Computed values

## SnAs in P6$_{3}$/mmc, no. 194, (10$\bar{1}$0)-oriented surface, 10.3 Å thick layer
HSE results
calculated band gap: 0.00 eV

## NaH$_{3}$O$_{2}$ in Pbca, no. 61
r²SCAN+D3(BJ) results
calculated band gap: 5.09 eV

## MgNi$_{2}$P$_{2}$ in I4/mmm, no. 139
LDA results
calculated band gap: 0.00 eV

## Ba2Cu3AuP8 in C2
r²SCAN results
calculated band gap: 0.38 eV